PdNi5Se8 (I-4m2), neutral Pd-on-Se antisite (next to 4 Ni), 28-atom cell, from the pure elements / optPBE-vdW (remark: doubtful: it includes the strain energy of another functional's geometry) / defect formation energy: 1.41 eV
W3TaS5Se3 (No. 1), neutral S vacancy (site 2 of 5), 24-atom supercell, elemental reference states / r2SCAN+D3(BJ) / defect formation energy: 3.33 eV
Ir4Ba3Ge16 (No. 69), neutral Ge vacancy (site 4 of 4), 46-atom supercell, elemental reference states / HSE06 (remark: doubtful: it includes the strain energy of another functional's geometry) / defect formation energy: 1.50 eV
ZrHf2ScN4 (No. 10), neutral Sc vacancy, 32-atom supercell, elemental reference states / PBEsol / defect formation energy: 3.71 eV
AlGaCo2Fe2Mn2 (No. 115), neutral Mn vacancy (site 2 of 2), 32-atom supercell, elemental reference states / MACE-MPA-0 (machine-learned potential) / defect formation energy: 2.25 eV
Al3GaIn3N7 (No. 8), neutral Ga antisite on the Al site (site 3 of 3), 42-atom supercell, elemental reference states / PET-OMat-S (machine-learned potential) / defect formation energy: 1.81 eV
Pt4MnLa2Si3 (No. 115), neutral native La interstitial, 30-atom supercell, elemental reference states / PBEsol (remark: not the ground state) / defect formation energy: 3.86 eV
V12CuGe3 (Pmmm), neutral V vacancy (site 3 of 5), 32-atom cell, from the pure elements / r²SCAN / defect formation energy: 2.08 eV
CaAuBi (R-3m), neutral Au-on-Bi antisite, 24-atom cell, from the pure elements / rSCAN (remark: doubtful: it includes the strain energy of another functional's geometry) / defect formation energy: 0.61 eV
AlHfC2 (No. 123), neutral C vacancy (next to 4 Al and 2 Hf), 32-atom supercell, elemental reference states / MS-PBEl (remark: doubtful: it includes the strain energy of another functional's geometry) / defect formation energy: -3.19 eV
MnBi2ZnO6 (No. 146), neutral Bi vacancy (site 2 of 2), 30-atom supercell, elemental reference states / r²SCAN / defect formation energy: 5.71 eV
BiCu3O4 (No. 223), neutral H interstitial, 32-atom supercell, elemental reference states / r²SCAN / defect formation energy: 0.28 eV
Pt2Ta5Ti (No. 115), neutral Ta antisite on the Ti site, 32-atom supercell, elemental reference states / SCAN+rVV10 (remark: doubtful: it includes the strain energy of another functional's geometry) / defect formation energy: 0.60 eV
ZnCdMg2O4 (No. 123), neutral Zn vacancy, 32-atom supercell, elemental reference states / r²SCAN / defect formation energy: 3.81 eV
CrIrTlO6 (No. 149), neutral F interstitial, 27-atom supercell, elemental reference states / PBEsol / defect formation energy: 0.34 eV
In3Rh2La3 (No. 2), neutral Rh vacancy, 32-atom supercell, elemental reference states / PBEsol / defect formation energy: 1.46 eV